First-principles data

HSE12s run on Zr3Ir2NiZnAl2 (space group Amm2) finished: calculated energy band gap = 0.00 eV